Relaxed structures from a DFT study of these cases:
- the reaction Co* + DME(g) → Co(DME)* (DME = 1,2-dimethoxyethane) at the added Co atom (originally bonded to 4 Cl) on CoCl2(10-14) with one added CoCl2 unit
- the reaction Co(DME)* + 2 Cl* → CoCl2(DME)(g) (DME = 1,2-dimethoxyethane) at the added Co atom (originally bonded to 4 Cl) on CoCl2(10-14) with one added CoCl2 unit
- the reaction Co* + 2 Cl* → CoCl2(g) at the added Co atom (originally bonded to 4 Cl) on CoCl2(10-14) with one added CoCl2 unit
- the reaction Co* + 2 Cl* + DME(g) → CoCl2(DME)(g) (DME = 1,2-dimethoxyethane) at the added Co atom (originally bonded to 4 Cl) on CoCl2(10-14) with one added CoCl2 unit
- the etch reaction CoCl2(s) + DME(g) → CoCl2(DME)(g) (DME = 1,2-dimethoxyethane) of bulk CoCl2 (R-3m)
- the added Co atom (originally bonded to 4 Cl) carrying 1 DME (DME = 1,2-dimethoxyethane) on CoCl2(10-14) with one added CoCl2 unit

They can include metastable forms and reference structures, such as a clean host or a free molecule. Learned potentials proposed many of the starting structures, and made any amorphous part.

A slab (C4Cl50Co25H10O2, net moment 75 μB), relaxed in r2SCAN+rVV10 with the first 18 atoms held:
91
Lattice="12.6963 0 0 4.9352 11.6979 0 0 0 30" pbc="T T F"
Cl 12.586 0.162 6.004
Cl 2.826 2.115 6
Cl 5.766 4.064 6.002
Cl 8.706 6.013 6.003
Cl 11.646 7.96 6.004
Cl 14.584 9.909 6.005
Cl 7.898 0.851 6.411
Cl 10.836 2.801 6.411
Cl 13.774 4.753 6.413
Cl 4.016 6.702 6.414
Cl 6.955 8.65 6.414
Cl 9.894 10.598 6.411
Co 10.335 0.365 6.519
Co 13.272 2.317 6.518
Co 3.514 4.268 6.518
Co 6.454 6.216 6.52
Co 9.395 8.165 6.52
Co 12.332 10.114 6.519
Co 7.795 1 8.819
Co 10.732 2.963 8.817
Co 13.668 4.924 8.829
Co 3.904 6.87 8.837
Co 6.844 8.808 8.825
Co 9.793 10.751 8.818
Cl 10.198 0.573 8.855
Cl 5.41 1.406 8.863
Cl 13.136 2.537 8.852
Cl 8.345 3.353 8.863
Cl 3.371 4.488 8.856
Cl 11.29 5.324 8.879
Cl 6.308 6.428 8.856
Cl 14.217 7.282 8.9
Cl 9.255 8.371 8.856
Cl 4.461 9.213 8.901
Cl 12.197 10.315 8.858
Cl 7.41 11.155 8.871
Cl 10.672 3.049 11.249
Cl 7.724 1.096 11.257
Co 5.345 1.503 11.303
Cl 2.948 1.942 11.295
Co 8.284 3.435 11.305
Cl 5.873 3.879 11.31
Cl 13.606 5.012 11.275
Co 11.221 5.409 11.318
Cl 8.813 5.813 11.259
Cl 3.847 6.958 11.289
Co 14.144 7.391 11.335
Cl 6.795 8.897 11.272
Cl 9.733 10.85 11.258
Co 7.364 11.247 11.317
Cl 4.982 11.694 11.287
Cl 11.75 7.777 11.447
Co 4.416 9.311 11.36
Cl 14.737 9.737 11.449
Co 12.528 0.205 13.607
Co 2.793 2.121 13.629
Co 8.625 5.97 13.582
Cl 5.247 1.627 13.726
Cl 8.17 3.576 13.717
Co 5.739 4.037 13.66
Cl 11.071 5.425 13.748
Cl 7.28 11.411 13.741
Cl 14.078 7.467 13.751
Cl 4.412 9.497 13.802
Cl 10.279 0.461 13.95
Co 11.642 7.788 13.919
Co 14.677 9.851 13.915
Cl 12.184 10.208 13.909
Cl 9.286 8.157 13.965
Cl 13.253 2.325 14.196
Cl 3.488 4.252 14.204
Cl 6.399 6.201 14.169
H 13.373 6.321 15.851
H 9.384 10.213 15.896
O 11.711 7.512 16.029
Co 12.667 11.002 16.041
Cl 14.509 9.728 16.329
H 5.02 0.122 16.423
H 9.789 8.093 16.386
Cl 7.66 1.394 16.571
C 12.619 6.547 16.596
C 9.8 10.786 16.726
H 12.066 5.64 16.853
C 10.682 7.871 16.967
O 11.096 10.285 17.107
H 13.1 6.971 17.479
H 10.469 7.007 17.604
H 9.135 10.748 17.591
C 11.082 9.046 17.823
H 12.092 8.928 18.218
H 10.382 9.144 18.66

A slab (C4Cl50Co25H10O2, net moment 75 μB), relaxed in r2SCAN+rVV10 with the first 18 atoms held:
91
Lattice="12.6963 0 0 4.9352 11.6979 0 0 0 30" pbc="T T F"
Cl 12.586 0.162 6.004
Cl 2.826 2.115 6
Cl 5.766 4.064 6.002
Cl 8.706 6.013 6.003
Cl 11.646 7.96 6.004
Cl 14.584 9.909 6.005
Cl 7.898 0.851 6.411
Cl 10.836 2.801 6.411
Cl 13.774 4.753 6.413
Cl 4.016 6.702 6.414
Cl 6.955 8.65 6.414
Cl 9.894 10.598 6.411
Co 10.335 0.365 6.519
Co 13.272 2.317 6.518
Co 3.514 4.268 6.518
Co 6.454 6.216 6.52
Co 9.395 8.165 6.52
Co 12.332 10.114 6.519
Co 7.795 0.999 8.82
Co 10.732 2.963 8.817
Co 13.668 4.924 8.829
Co 3.904 6.87 8.837
Co 6.844 8.809 8.825
Co 9.793 10.751 8.818
Cl 10.198 0.572 8.855
Cl 5.41 1.406 8.864
Cl 13.136 2.537 8.852
Cl 8.346 3.353 8.864
Cl 3.371 4.488 8.856
Cl 11.29 5.324 8.88
Cl 6.308 6.428 8.856
Cl 14.217 7.282 8.901
Cl 9.255 8.371 8.856
Cl 4.461 9.213 8.903
Cl 12.198 10.314 8.858
Cl 7.41 11.155 8.871
Cl 10.672 3.046 11.25
Cl 7.725 1.095 11.257
Co 5.345 1.501 11.303
Cl 2.947 1.942 11.295
Co 8.285 3.434 11.305
Cl 5.874 3.878 11.31
Cl 13.606 5.011 11.275
Co 11.222 5.407 11.319
Cl 8.815 5.812 11.261
Cl 3.847 6.957 11.288
Co 14.144 7.391 11.335
Cl 6.796 8.897 11.272
Cl 9.732 10.848 11.258
Co 7.363 11.247 11.317
Cl 4.981 11.693 11.29
Cl 11.75 7.776 11.448
Co 4.417 9.309 11.362
Cl 14.738 9.736 11.45
Co 12.531 0.202 13.61
Co 2.795 2.12 13.629
Co 8.628 5.968 13.583
Cl 5.246 1.626 13.725
Cl 8.171 3.574 13.717
Co 5.741 4.035 13.66
Cl 11.072 5.421 13.749
Cl 7.28 11.41 13.742
Cl 14.082 7.465 13.751
Cl 4.412 9.493 13.803
Co 11.646 7.784 13.922
Co 14.678 9.849 13.915
Cl 12.188 10.203 13.911
Cl 10.283 0.457 13.966
Cl 9.291 8.155 13.972
Cl 13.254 2.324 14.198
Cl 3.49 4.252 14.205
Cl 6.402 6.199 14.172
H 13.379 6.313 15.847
H 9.389 10.196 15.913
O 11.719 7.506 16.032
Co 12.671 10.999 16.041
Cl 14.52 9.734 16.336
H 5.033 0.109 16.419
H 9.796 8.085 16.394
Cl 7.658 1.39 16.575
C 12.626 6.536 16.595
C 9.81 10.778 16.735
H 12.071 5.63 16.848
C 10.691 7.863 16.972
O 11.107 10.277 17.114
H 13.109 6.956 17.479
H 10.481 6.998 17.609
H 9.15 10.753 17.604
C 11.093 9.038 17.829
H 12.103 8.917 18.224
H 10.393 9.134 18.667

A slab (C4Cl50Co25H10O2, net moment 75 μB), relaxed in r2SCAN+rVV10 with the first 18 atoms held:
91
Lattice="12.6963 0 0 4.9352 11.6979 0 0 0 30" pbc="T T F"
Cl 12.586 0.162 6.004
Cl 2.826 2.115 6
Cl 5.766 4.064 6.002
Cl 8.706 6.013 6.003
Cl 11.646 7.96 6.004
Cl 14.584 9.909 6.005
Cl 7.898 0.851 6.411
Cl 10.836 2.801 6.411
Cl 13.774 4.753 6.413
Cl 4.016 6.702 6.414
Cl 6.955 8.65 6.414
Cl 9.894 10.598 6.411
Co 10.335 0.365 6.519
Co 13.272 2.317 6.518
Co 3.514 4.268 6.518
Co 6.454 6.216 6.52
Co 9.395 8.165 6.52
Co 12.332 10.114 6.519
Co 7.794 1.002 8.819
Co 10.729 2.963 8.816
Co 13.667 4.924 8.829
Co 3.903 6.871 8.837
Co 6.848 8.806 8.826
Co 9.795 10.749 8.819
Cl 10.196 0.573 8.854
Cl 5.41 1.408 8.861
Cl 13.135 2.537 8.851
Cl 8.342 3.356 8.871
Cl 3.372 4.49 8.855
Cl 11.286 5.322 8.88
Cl 6.31 6.427 8.856
Cl 14.212 7.281 8.905
Cl 9.257 8.369 8.857
Cl 4.465 9.212 8.901
Cl 12.197 10.314 8.859
Cl 7.412 11.155 8.865
Cl 10.667 3.038 11.246
Cl 0.046 0.001 11.276
Cl 7.722 1.095 11.258
Co 5.345 1.507 11.297
Cl 2.951 1.952 11.285
Co 8.284 3.433 11.317
Cl 5.879 3.885 11.314
Cl 13.61 5.005 11.271
Co 11.219 5.399 11.316
Cl 8.81 5.811 11.296
Cl 3.848 6.959 11.286
Co 14.134 7.39 11.338
Cl 6.802 8.9 11.275
Cl 9.73 10.852 11.258
Co 7.361 11.255 11.304
Co 4.422 9.31 11.359
Cl 14.744 9.735 11.438
Cl 11.735 7.748 11.487
Co 12.528 0.225 13.594
Co 2.8 2.139 13.619
Co 8.66 5.945 13.626
Cl 5.249 1.641 13.719
Cl 8.167 3.554 13.745
Co 5.749 4.057 13.661
Cl 11.092 5.365 13.737
Cl 7.272 11.428 13.723
Cl 14.12 7.465 13.751
Cl 4.415 9.514 13.801
Cl 10.284 0.483 13.949
Co 14.682 9.874 13.899
Cl 12.214 10.169 13.852
Co 11.713 7.719 14.02
Cl 13.262 2.345 14.191
Cl 3.496 4.27 14.201
Cl 6.425 6.209 14.183
Cl 9.385 8.076 14.153
H 13.12 5.633 15.46
H 9.767 11.496 15.737
Co 12.478 10.825 16.045
O 11.992 7.215 16.149
H 8.72 10.099 16.096
Cl 14.475 9.78 16.304
C 12.968 6.176 16.385
C 9.545 10.713 16.457
O 10.725 9.895 16.568
H 13.909 6.624 16.713
Cl 7.365 1.105 16.873
H 9.648 8.186 16.924
H 12.579 5.496 17.146
C 11.716 7.865 17.401
C 10.495 8.727 17.355
H 9.316 11.157 17.428
H 12.599 8.436 17.707
H 11.533 7.085 18.148
H 10.248 9.026 18.382

A slab (C4Cl50Co25H10O2, net moment 75 μB), relaxed in r2SCAN+rVV10 with the first 18 atoms held:
91
Lattice="12.6963 0 0 4.9352 11.6979 0 0 0 30" pbc="T T F"
Cl 12.586 0.162 6.004
Cl 2.826 2.115 6
Cl 5.766 4.064 6.002
Cl 8.706 6.013 6.003
Cl 11.646 7.96 6.004
Cl 14.584 9.909 6.005
Cl 7.898 0.851 6.411
Cl 10.836 2.801 6.411
Cl 13.774 4.753 6.413
Cl 4.016 6.702 6.414
Cl 6.955 8.65 6.414
Cl 9.894 10.598 6.411
Co 10.335 0.365 6.519
Co 13.272 2.317 6.518
Co 3.514 4.268 6.518
Co 6.454 6.216 6.52
Co 9.395 8.165 6.52
Co 12.332 10.114 6.519
Co 7.792 1.005 8.803
Co 10.737 2.951 8.81
Cl 8.348 3.37 8.848
Co 13.672 4.924 8.813
Co 3.913 6.876 8.845
Co 6.84 8.812 8.85
Co 9.78 10.752 8.82
Cl 10.199 0.565 8.854
Cl 5.405 1.405 8.856
Cl 13.144 2.529 8.851
Cl 3.384 4.493 8.852
Cl 11.279 5.31 8.858
Cl 6.314 6.435 8.865
Cl 14.236 7.281 8.894
Cl 9.24 8.37 8.86
Cl 4.463 9.223 8.939
Cl 12.187 10.316 8.851
Cl 7.393 11.153 8.901
Cl 7.727 1.085 11.218
Cl 10.675 3.032 11.225
Cl 13.628 5.003 11.237
Co 5.367 1.499 11.299
Cl 2.99 1.946 11.263
Co 8.285 3.454 11.266
Cl 5.892 3.897 11.298
Co 11.223 5.386 11.286
Cl 3.845 6.962 11.315
Co 14.151 7.354 11.347
Cl 11.733 7.755 11.268
Cl 6.786 8.909 11.322
Cl 9.727 10.849 11.266
Co 4.394 9.327 11.404
Cl 14.688 9.706 11.449
Co 7.352 11.26 11.353
Cl 4.977 11.684 11.449
Cl 8.828 5.803 11.492
Co 2.789 2.184 13.575
Co 5.721 4.024 13.631
Co 11.62 7.995 13.587
Cl 5.262 1.656 13.743
Cl 8.202 3.377 13.651
Cl 11.279 5.463 13.671
Cl 10.214 0.549 13.839
Cl 13.98 7.447 13.806
Cl 4.278 9.495 13.838
Cl 7.345 11.476 13.802
Co 12.704 0.17 13.898
Cl 13.232 2.476 13.879
Co 14.516 9.815 13.897
Cl 12.178 10.202 13.87
Co 8.862 5.714 13.958
Cl 3.487 4.305 14.162
Cl 6.557 6.009 14.418
Cl 9.465 7.971 14.39
H 10.515 3.432 15.353
Co 10.411 0.25 16.08
O 9.231 4.833 16.09
H 7.815 2.638 16.174
Cl 12.617 0.292 16.348
C 10.352 3.959 16.295
Cl 14.439 9.944 16.34
H 11.246 4.561 16.495
H 7.667 0.917 16.625
H 8.257 6.449 16.842
C 8.056 1.888 16.925
O 9.488 1.743 17.044
C 9.125 5.846 17.096
H 10.021 6.473 17.102
C 10.192 2.948 17.416
H 11.186 2.608 17.709
H 7.653 2.17 17.9
H 8.976 5.398 18.081
H 9.69 3.365 18.293
